First-principles data

La<sub>2</sub>Mg<sub>3</sub>Ba (P4/mmm, #123) (uniaxial strain ∥ [110]: -4.5%, transverse dimensions constant) was studied in r2SCAN meta-GGA, where its lowest ω<sub>opt</sub>(Γ) (< 0 if imaginary) equals 57.40 1/cm.

Within DFT (PBEsol), CdCN2 (R-3m) (-1.5% uniaxial strain along [11-20]) is found to have a lowest ω<sub>opt</sub>(Γ) (< 0 if imaginary) of 185.8 1/cm, an orientationally averaged electronic relative permittivity ε<sub>r</sub>,∞ of 4.627 and a polarization-averaged long-wavelength refractive index of 2.151.

ordered GaAs<sub>0.5</sub>Sb<sub>0.5</sub> (P3m1, #156) (at p = 8 GPa) was studied in GAM, where its lowest ω<sub>opt</sub>(Γ) (< 0 if imaginary) equals 31.46 1/cm.

AlSb (F-43m, #216) (+0.75% (110) biaxial strain) was studied in DFT (PBEsol), where its lowest ω<sub>opt</sub>(Γ) (< 0 if imaginary) equals 307.0 1/cm, its orientationally averaged electronic relative permittivity ε<sub>r</sub>,∞ equals 12.13 and its polarization-averaged long-wavelength refractive index equals 3.483. Experimentally, unstrained AlSb (F-43m) has a refractive index of 3.2 (298 K). Experimentally, unstrained AlSb (zincblende, F-43m) has an electronic permittivity of 9.88 (300 K).